{"formula": "Ge1 O4 Ti1", "sg": "I4_1/a, #88", "xc": "DFT (LDA)", "V/N [Å³ per atom]": 9.2}
{"formula": "Lu1 Pb1", "sg": "Cmcm, #63", "case": "at the lattice parameters of ScPb", "xc": "DFT (LDA)", "density of electronic states g(E) within roughly 0.2 eV on either side of the Fermi level [states/eV per atom]": 0.487, "average electron speed at the Fermi level [10⁵ m/s]": 5.301}